| compound | case | functional | remark | lower limit of log10 of the uptake rate on oxidised Co over that on SiO2 (550 °C) | upper limit of log10 of the uptake rate on oxidised Co over that on SiO2 (550 °C) |
|---|---|---|---|---|---|
| wurtzite CoO(0001) with 5.7 bridging OH per nm² (a model of cobalt's native oxide) versus amorphous SiO2 with 4.1 OH per nm² | initial uptake of MoCl5 after the inhibitor butanethiol (100 Pa; a full layer wherever it stays), partial pressure of the precursor: 10 Pa | transition-state theory on rev-vdW-DF2//r²SCAN+rVV10 (no better than guessing on published processes) | this method missed its lab check on sticking probabilities; first steps on ideal surfaces, not a film's selectivity; one patch of a glass that a learned potential made; the limits are for a further step that takes 1 s or no time; the slab has a lower form; this approach missed its lab check on selectivity; this method nearly closes the oxide's gap; uptake on SiO2 may be too low; uptake on oxidised Co is rough | -12.5 | -11.2 |